Calculated properties

transition-state theory on optB88-vdW//r²SCAN+rVV10 (no better than guessing on published processes) run on W(110) (bare) against a-Si3N4 terminated by NH2 at 4.3 per nm² and NH at 4.3 per nm², initial uptake of tris(tert-butoxy)(hydroxy)silane with no inhibitor, precursor supplied at 10 Pa (remark: r2SCAN+rVV10 missed its lab check on sticking probabilities; first steps on ideal surfaces, not a film's selectivity; one patch of a glass that a learned potential made; the slab has a lower form; this approach missed its lab check on selectivity; uptake on Si3N4 may be too low) finished: log10 uptake rate on W(110) minus log10 uptake rate on Si3N4 at 150 °C = 0.0